DFT results

compound  case  functional  remark  result
beta-silicon nitride  O_N–C_Si pair, charge 0, Cs symmetry, local vibrational mode: the only one, mainly a stretch of N-C  PBEsol at r2SCAN's lattice  may lie within the host's longitudinal optical band  harmonic vibrational wavenumber 1185 cm-1
Si(001)-(2×1) slab with the remaining surface sites passivated by hydrogen  band of the antisymmetric deformation of SiH3 bonded to Si (2 modes per cell) at the reacting site after the step Si2H6(g) → Si2H5* + H* (at the two atoms of one dimer (bare Si and bare Ge)), lateral cell size 2.4 nm²  r2SCAN+rVV10  the product may have lower forms  harmonic band position averaged over modes with intensities as weights 936 cm-1; harmonic vibrational frequency upon H-to-D isotopic substitution 673 cm-1
amorphous SiO2 with 4.1 OH per nm²  band of the bend of OH bonded to Si (mixed with the Si-O stretch of OH bonded to Si; motion of the slab's own bonds; one mode per cell) at the reacting site after the step O-H* + (O)2HfCl2* → (O)3HfCl* + HCl (earlier: HfCl4 binds at O-H and loses Cl as HCl, then the grafted group loses Cl as HCl to another O-H), 1.5 nm² cell  r2SCAN+rVV10  such values missed their lab check in r2SCAN+rVV10; one small patch, and a learned potential made the glass; the product may have lower forms; less sure, as it couples to atoms that were held  ω_harm 851 cm-1
hydroxylated (0001) surface of α-Al₂O₃ at a bridging OH coverage of 15.3 nm⁻²  band of the Hf-O stretch of O bonded to two Al and Hf (mixed with the skeletal bend at Al bonded to six O; Al-O stretch of O bonded to two Al and Hf; one mode per cell) at the reacting site before the step O-HfCl3* + H2O → O-HfCl2(OH)* + HCl (earlier: HfCl4 binds at O-H and loses Cl as HCl), lateral cell size 1.4 nm²  r2SCAN+rVV10  such values missed their lab check in r2SCAN+rVV10  ω_harm 761 cm-1; harmonic vibrational frequency upon H-to-D isotopic substitution 756 cm-1
4H-SiC(0001) with 1 ML of OH atop the surface Si atoms  band of the antisymmetric deformation of CH3 bonded to Si (6 modes per cell) at the reacting site after the step O-H* + SiMe3(NMe2) → O-SiMe3* + HNMe2, lateral cell size 1.0 nm²  DFT (PBEsol)  an idealized termination; the product may have lower forms  harmonic band position averaged over modes with intensities as weights 1392 cm-1
hydroxyl-terminated beta-Ga₂O₃(010) with 5.8 terminal and 5.8 bridged OH per nm²  band of the bend of OH bonded to two Ga (the 3rd highest in wavenumber of 6 such; 2 modes per cell), lateral cell size 1.4 nm²  rev-vdW-DF2  such values missed their lab check in r2SCAN+rVV10  harmonic band position averaged over modes with intensities as weights 1091 cm-1
hydroxylated monoclinic HfO₂(-111) slab carrying 2.3 bridging and 2.3 terminal OH groups per square nanometer  band of the antisymmetric Hf-O stretch of OH bonded to two Hf (mixed with the skeletal bend at Hf bonded to seven O; one mode per cell) at the reacting site after the step O-H* + HfI4 → O-HfI3* + HI, lateral cell size 1.3 nm²  rev-vdW-DF2  such values missed their lab check in r2SCAN+rVV10; the product may have lower forms; less sure, as it couples to atoms that were held  ω_harm 447 cm-1